Simulation summary

According to DFT (PBEsol), a substitutional Sb impurity at the P site (SbP) (4-fold site) in Eu₃Cu₂Zn₂P₄ (space group P3̄m1) (1 in 12) has a cell length a of 4.030 Å, a unit-cell parameter c of 14.86 Å, a mean dopant-site bond length (CN = 4) of 2.633 Å and a per-atom volume change ΔV/V_0 of 2.245 %. According to DFT (r2SCAN), a sheet of NbSn₃S₈ has a cell length a of 3.598 Å, a b-axis length of 12.88 Å and a vertical distance between the top and bottom atoms of 3.026 Å. According to DFT (r2SCAN), InSn₂Se₄ (space group I4̄2d) has a cell length a of 9.949 Å, a unit-cell parameter c of 8.129 Å, a mass density of 5.516 g/cm3, a mean NN distance of 2.688 Å and a shortest nearest-neighbor distance of 2.640 Å. According to DFT (PBEsol), KHTe (space group P1) has a cell length a of 5.547 Å and a b-axis length of 5.560 Å. According to r2SCAN+rVV10, a substitutional Re impurity at the Sb site (ReSb) (site 2 of 3) in SbTe (space group P3̄m1) (1 in 18) has a cell length a of 4.281 Å, a unit-cell parameter c of 23.97 Å, a mean dopant-site bond length (CN = 6) of 2.706 Å and a per-atom volume change ΔV/V_0 of -2.231 %. At the r2SCAN+D3(BJ) level, a substitutional W impurity at the Si site (WSi) (site 2 of 2) in SiSe₂ (space group P2₁/c) (1 in 8) shows a cell length a of 6.374 Å, a b-axis length of 16.91 Å, a unit-cell parameter c of 6.330 Å, a mean dopant-site bond length (CN = 4) of 2.370 Å and a per-atom volume change ΔV/V_0 of 2.122 %. According to HSE06+D3, Ga2TeS (space group P2/m) has a cell length a of 6.595 Å, a b-axis length of 3.861 Å, a unit-cell parameter c of 8.455 Å, a mass density of 4.665 g/cm3, a mean NN distance of 2.421 Å and an interaxial angle β in the conventional cell of 98.44 °. At the DFT (r2SCAN) level, a substitutional Po impurity at the S site (PoS) in a sheet of Re₂SSeTe₂ (1 in 6) shows a cell length a of 6.825 Å, a b-axis length of 7.032 Å, a vertical distance between the top and bottom atoms of 4.021 Å, a mean dopant-site bond length (CN = 3) of 2.745 Å and a relative change in area per atom of 0.644 %. At the DFT (r2SCAN) level, LaGe2NbO8 (space group I-4) shows a cell length a of 4.929 Å and a unit-cell parameter c of 11.21 Å. At the DFT (r2SCAN) level, K2BaSnI6 (space group R3) shows a cell length a of 8.697 Å and a unit-cell parameter c of 22.50 Å. According to r2SCAN+rVV10, a substitutional Cl impurity at the Te site (ClTe) (site 3 of 3) in GeBi₄STe₆ (space group P3̄m1) (1 in 18) has a cell length a of 4.335 Å, a unit-cell parameter c of 23.82 Å, a mean dopant-site bond length (CN = 6) of 3.195 Å and a per-atom volume change ΔV/V_0 of 0.376 %. According to DFT (r2SCAN), ZrSi₃O₈ (space group Cmmm) has a cell length a of 6.005 Å, a b-axis length of 6.299 Å and a unit-cell parameter c of 5.723 Å. According to DFT (r2SCAN), a substitutional Nb impurity at the Ta site (NbTa) in Hf₃TaMn₄ (space group P4/mmm) (1 in 4) has a cell length a of 3.126 Å, a unit-cell parameter c of 12.62 Å, a mean dopant-site bond length (CN = 8) of 2.659 Å and a per-atom volume change ΔV/V_0 of 0.050 %. According to DFT (PBEsol), Zr₃TaMn₈ (space group Cm) has a cell length a of 8.420 Å, a b-axis length of 4.864 Å and a unit-cell parameter c of 8.425 Å. According to DFT (r2SCAN), Hf2W2C3 (space group P-1) has a cell length a of 3.168 Å, a b-axis length of 5.416 Å, a unit-cell parameter c of 5.581 Å, a mass density of 14.28 g/cm3, a mean NN distance of 2.141 Å and a mean interatomic distance between tungsten and its 4 nearest neighbouring atoms of 2.129 Å. At the DFT (r2SCAN) level, a substitutional Li impurity at the Zn site (LiZn) in Sc₂Rh₄ZnSn (space group R3̄m) (1 in 4) shows a cell length a of 4.445 Å, a unit-cell parameter c of 21.80 Å, a mean dopant-site bond length (CN = 8) of 2.722 Å and a per-atom volume change ΔV/V_0 of 0.019 %.